First-principles data

Formula; Symmetry; Case; Functional; Remark; Highest zone-center phonon frequency [cm⁻¹]
GaZn₂Zr; I4/mmm, no. 139; -; PET-OMAD-S (machine-learned potential); without LO-TO splitting; 229
Ir₅Ti; F4̄3m, no. 216; -; SevenNet-l3i5 (machine-learned potential); without LO-TO splitting; 214
Cd₄CuO₅; I4/m, no. 87; -; MACE-MPA-0 (machine-learned potential); without LO-TO splitting; 403
MnRu5Ga4; P4/mmm; -; r2SCAN; without LO-TO splitting; 283
Mg4Pb3S6Se; R3m; -; SevenNet-0 (machine-learned potential); without LO-TO splitting; 319
CsGeSb; P6₃mc, no. 186; -; MACE-MPA-0 (machine-learned potential); without LO-TO splitting; 183
Bi₂FeNb₆; P6̄2m, no. 189; -; HSE06; without LO-TO splitting; 243
CoFe₅Ni₆; Cmmm, no. 65; -; EAM (force field); without LO-TO splitting; 303
In4AlSb5; R-3m; -; PET-MAD-S 1.6 (machine-learned potential); without LO-TO splitting; 182
AgBiF₄; Pmn2₁, no. 31; -; PBEsol; without LO-TO splitting; 397
C₄H₄GaI₃N₂; P1̄, no. 2; 2 GPa; r2SCAN+D3(BJ); without LO-TO splitting; 3206
Ag₆Pd₂Ru; Immm, no. 71; -; PET-OMat-S (machine-learned potential); without LO-TO splitting; 163
Y6ScGaN8; P2/m; -; PET-OMAD-S (machine-learned potential); without LO-TO splitting; 592
In₅NPSb₃; Cm, no. 8; -; SevenNet-l3i5 (machine-learned potential); without LO-TO splitting; 366
SSe₄Sn₄Sr; Immm, no. 71; -; PET-OMat-S (machine-learned potential); without LO-TO splitting; 192
Au₂Nb; Immm, no. 71; -; PET-OMat-S (machine-learned potential); without LO-TO splitting; 166
Co3Pd5; P4/mmm; -; LDA; without LO-TO splitting; 260
YAuSi; P63/mmc; -; HSE06; without LO-TO splitting; 324
CuOsSc₂; P4/mmm, no. 123; -; HSE06; without LO-TO splitting; 318
In3GaN4; P3m1; -; MACE-MPA-0 (machine-learned potential); without LO-TO splitting; 617
Ti2Ni4AlGa; P4/mmm; -; PBEsol; without LO-TO splitting; 342
Cd6HgS3Te4; R3m; -; Stillinger-Weber (force field); without LO-TO splitting; 349
AlAs₃Ga₄N₂; R3m, no. 160; -; SevenNet-l3i5 (machine-learned potential); without LO-TO splitting; 506
C12H12S4; P21/c; at 1 GPa; r2SCAN+D3(BJ); without LO-TO splitting; 3123
C₅Ge₂Pb₉; R3m, no. 160; -; PET-OMAD-S (machine-learned potential); without LO-TO splitting; 627
Mo₃W₄; I4/mmm, no. 139; -; PBEsol; without LO-TO splitting; 244
BiCsS₂; R3m, no. 160; -; HSE06; without LO-TO splitting; 253
HfMn₂P₂; I4/mmm, no. 139; -; PBEsol; without LO-TO splitting; 466
BeCaHSb; P3m1, no. 156; -; SevenNet-0 (machine-learned potential); without LO-TO splitting; 1281
ZnWS4; P2/c; -; PET-OMAD-S (machine-learned potential); without LO-TO splitting; 440
ordered WTe₀.₇₅Se₁.₂₅; Cm, no. 8; -; PET-MAD-S 1.6+D3(BJ) (machine-learned potential); without LO-TO splitting; 293
Pb2Sn4Se5Te; P3m1; -; PET-OMAD-S (machine-learned potential); without LO-TO splitting; 152